Simulation summary

Calculations on a neutral S-on-Mo antisite defect (next to 1 S, 1 Se and 4 Te) in Mo2 S1 Se1 Te2 (space group Pm) (36-atom simulation cell) with rVV10 (remark: doubtful) yield a net spin magnetic moment per cell of 0.169 μ_B and a maximum local spin moment of 0.075 μ_B. Calculations on Ru incorporated on the In sublattice (next to 4 P) in Al3 In3 P5 Sb1 (space group Pm) (substituted fraction x = 1/6) with r2SCAN (remark: doubtful: the moment doesn't fit the electron count, so bands are partly filled on this k-mesh) yield a net spin magnetic moment per cell of 1.222 μ_B and a maximum local spin moment of 0.663 μ_B. Calculations on Be substituting for Bi (3-fold site) in laitakarite (Bi4Se3) (space group R-3m) (1 in 16) with r2SCAN+D3(BJ) (remark: doubtful: the moment doesn't fit the electron count, so bands are partly filled on this k-mesh) yield a net spin magnetic moment per cell of 0.556 μ_B and a maximum local spin moment of 0.046 μ_B. Calculations on Fe incorporated on the Mo sublattice (site 1 of 3) in Mo3 S6 Te2 W1 (space group P3m1) (substituted fraction x = 1/9) with r2SCAN yield a net spin magnetic moment per cell of 2 μ_B and a maximum local spin moment of 1.812 μ_B. Calculations on Zn incorporated on the Bi sublattice in Bi2 O12 S3 (space group C2/c) (substituted fraction x = 1/4) with r2SCAN yield a net spin magnetic moment per cell of 1 μ_B and a maximum local spin moment of 0.334 μ_B. Calculations on Mn substituting for Ag (2-fold site) in AgSbS2 (space group P-1) (1 in 8) with WC yield a net spin magnetic moment per cell of 4 μ_B and a maximum local spin moment of 4.323 μ_B. With PBEsol, we obtain for Cd incorporated on the In sublattice in Al2 In1 N1 P2 (space group Imm2) (substituted fraction x = 1/5) (remark: doubtful) a net spin magnetic moment per cell of 0.160 μ_B and a maximum local spin moment of 0.011 μ_B. Calculations on S incorporated on the O sublattice (site 2 of 4) in Fe1 Nb1 O4 (space group C2/m) (substituted fraction x = 1/24) with r2SCAN (remark: not the ground state) yield a net spin magnetic moment per cell of 30 μ_B and a maximum local spin moment of 4.028 μ_B. With r2SCAN+rVV10, we obtain for Fe incorporated on the Al sublattice in Ag1 Al1 O2 (space group P6$_3$/mmc) (substituted fraction x = 1/8) a net spin magnetic moment per cell of 5 μ_B and a maximum local spin moment of 4.033 μ_B. Calculations on a neutral vacancy on the Cu sublattice in Ca3 Cu2 Mg2 P4 (space group P$\bar{3}$m1) (33-atom simulation cell) with HSE06 (remark: doubtful) yield a net spin magnetic moment per cell of 0.000 μ_B and a maximum local spin moment of 0.000 μ_B. With v2-sregTM, we obtain for Cl incorporated on the O sublattice in uraninite (UO$_2$) (substituted fraction x = 1/16) a net spin magnetic moment per cell of 17 μ_B and a maximum local spin moment of 2.096 μ_B. Calculations on O substituting for F (site 1 of 3) in CuSiF6 (space group P-1) (16.7% O) with mBJ yield a net spin magnetic moment per cell of 2 μ_B and a maximum local spin moment of 0.882 μ_B.